crystal  system  theory  remark  activation energy from the adsorbed state [eV]  relative energy of the transition state (zero = separated reactants) [eV]  reverse barrier height with respect to the products in their adsorbed state [eV]  overall activation energy, largest rise from any state to a later one, with desorption included [eV]
α-cristobalite SiO2(101) with 4.9 single silanols per nm²  reaction O-Sb(NMe2)2* + H2S → O-Sb(NMe2)(SH)* + HNMe2 (co-reactant's ligand exchange; following O-H* + Sb(NMe2)3 → O-Sb(NMe2)2* + HNMe2; the grafted Sb is bonded to one O of the surface), 1.63 nm² cell  ωB97M-V//r²SCAN+rVV10  r2SCAN+rVV10 missed its lab check on barriers  0.45  0.06  0.82  0.45